Simulation summary

compound & system & theory & remark & oxygen K-edge XAS onset (0.25 Mb cross-section threshold) [eV] & center of mass of the O K-edge XAS spectrum between 528 and 548 eV [eV] & location of the 1st of 3 maxima in the O K-edge absorption cross-section [eV] & energy of the 2nd of 3 maxima in the oxygen K-edge X-ray absorption spectrum [eV] & O K-edge XAS peak energy E$_{peak}$ (3rd of 3) [eV] \\
\hline
amorphous InGaZnO4 (cooled at 270 K/ps) & O atom (neighbours Zn at 2.06 Å (which has 5 O), In at 2.10 Å (6 O), Zn at 2.12 Å (5 O), In at 2.21 Å (6 O)), defect-free, quenched sample 6, 1 eV broadening, energy scale calibrated to ZnO's measured peak & r²SCAN with a full core hole & such values missed their lab check; a learned potential made the glass & 531.13 & 538.59 & 532.7 & 539.9 & 545.4 \\